Calculated properties

When Ta3VO10 in Pm, No. 6 (under 20 GPa) is calculated with GLLB-SC, the hole effective mass (harmonic mean over directions) is 2.396 m_0.
We ran PBE on In2GaPAs2 in Imm2 and found that its compression modulus is 55 GPa.
When rock-salt HfN in Fm-3m (-0.5% biaxial strain in the (001) plane) is calculated with PET-OMat-S (machine-learned potential), the elastic strain energy is 1.065 meV/atom and the average in-plane stress (tensile positive) is -2.980 GPa.
When HfZr3S8 in C222, No. 21 is calculated with HSE06@PBE, the calculated E_gap is 1.41 eV.
When a two-dimensional structure of Ge2SeTe is calculated with PBE0@PBE, the electron affinity (EA) is 3.23 eV.
When In2Ge2O7 in Fd-3m (at 6 GPa) is calculated with PBEsol+D3(BJ), the electron band mass is 0.20 m_0.
As measured, unstrained Ti3Al (P63/mmc) has a density of 4.2 g/cm³. As measured, unstrained Ti3Al (α2, D0_19, P63/mmc) has a = 5.782, c = 4.629 Å. We ran r2SCAN on D019 Ti3Al ([0001] axis strained uniaxially by +1%) and found that its cell length a is 5.737 Å, its unit-cell parameter c is 4.672 Å, its density is 4.255 g/cc, its mean NN distance is 2.815 Å, its shortest Ti–neighbor distance in the first coordination shell is 2.806 Å and its maximum distance from Ti to its first-shell neighbors is 2.931 Å.
We ran GFN1-xTB (tight binding) on SnSi4C5 in P3m1 (+3% uniaxial strain along [11-20]) and found that its average volume per atom is 11.9 Å3/atom.